DFT results

Task: estimate the r2SCAN result for H_i near the a-Al2O3/a-InGa3Zn2O8 interface (3.0 Å into the amorphous InGa3Zn2O8 from interface 2, bonded to 1 O at charge +1, bonded to 1 Ga + 1 In at charge -1) (remark: one site in one model; shallow levels aren't counted; its depth differs with its charge).
Answer: stable charge across the gap of amorphous InGa3Zn2O8 1 e

Task: estimate the r2SCAN+rVV10 result for a shorted thin-film capacitor of wurtzite-structured Al0.75Sc0.25N(0001) with C-terminated TaC(111) as top and bottom electrodes (8 cation planes thick, ordered alloy with zigzag chains of the rarer cation, rock-salt TaC strained to fit the film, abrupt single-domain model) (remark: not checked against measurements).
Answer: lower principal strain of the electrode to fit the film (positive if tensile) 1.9 % and higher principal strain of the electrode to fit the film (positive if tensile) 2.5 %

Task: estimate the PBE0-D3(BJ)/SMD//B3LYP-D4 result for hydrolysis of the Ge–S bond in the GeS2 cluster model GeH2(OH)-SGeH3 by H2O in aqueous solution (3 further explicit waters, in pure water, associative path) (remark: this method missed its lab check; the change with temperature is unreliable; rough, as its top isn't a saddle).
Answer: log10 of the Eyring rate per bond in s⁻¹ (80 °C, in pure water) -2.0 and log10 of the Eyring rate per bond in s⁻¹ (160 °C, in pure water) -0.9

Task: estimate the r2SCAN+rVV10 on rescaled PBEsol geometries result for the step along [001] on the (110) surface of RuAl (space group Pm-3m) (unreconstructed, one layer high, from the vicinal (320) surface with terraces 10.5 Å wide, lowest-energy edge termination in PBEsol at midway chemical potentials, whose least coordinated atom is Al with 8 neighbours, with 0.5 more Al atoms per period than the crystal and its terraces would have) (remark: this method missed its lab check; the unreconstructed terrace may be unstable against steps).
Answer: step formation energy per period (chemical potentials midway between the pure elements' limits) -307 meV, step formation energy per length (chemical potentials midway between the pure elements' limits) -103.0 meV/Å, step formation energy per period (Ru-rich, at pure Ru's chemical potential) 43 meV and step formation energy per period (Al-rich, at pure Al's chemical potential) -657 meV

Task: estimate the r2SCAN result for an O atom (bonded to 1 In, 1 Ga and 1 Zn; 3.63 Å from the defect) at interstitial H (charge -1; as a hydroxyl; nearest metals Zn at 2.5 Å, Ga at 2.8 Å, In at 2.9 Å, Zn at 3.0 Å and Ga at 3.1 Å) in amorphous InGaZnO4 (cooled at 270 K/ps) (remark: not checked against measurements; a learned potential made the glass; metals trap two of the electrons, and in HSE06 such forms are almost never as stable as charge +1; includes a lasting rearrangement of the glass; without the cell's charged background, about 0.2 eV higher per unit of positive charge; with the core hole its sign may differ).
Answer: initial-state O 1s binding-energy shift (relative to its element's mean in the defect-free film) -0.12 eV and initial-state O 1s binding-energy shift (relative to the same atom without the defect) -0.04 eV

Task: estimate the PBEsol result for wurtzite Al0.75Sc0.25N with Y on 16.7% of the cation sites ((0001) film at +1% biaxial strain, one quasi-random Al28Sc12Y8N48 cell, lowest unconstrained path found for polarization reversal in 48 formula units) (remark: not checked against measurements).
Answer: switching barrier 38.9 meV per formula unit

Q: What does HSE06 on r2SCAN geometries give for an O atom (bonded to 2 In, 1 Ga and 1 Zn at 1.98 to 2.26 Å) in amorphous In-Ga-Zn oxide (In:Ga:Zn = 3:1:2) (defect-free, quenched sample 6) (remark: such values missed their lab check; a learned potential made the glass; the sign means little, as η is near 1)?
A: The quadrupole coupling C_Q of ¹⁷O is -1.01 MHz.

Task: estimate the r2SCAN+rVV10//rev-vdW-DF2 result for the reaction Ti(CH3CH(CH3)O)4* → Ti(CH3CH(CH3)O)3* + CH3CH(CH3)O* on N/Ti-terminated TiN(100) (remark: the same calculation in rev-vdW-DF2 missed its lab check).
Answer: activation barrier from the adsorbed reactant 1.73 eV and energy of the transition state relative to the gas-phase reactant -2.88 eV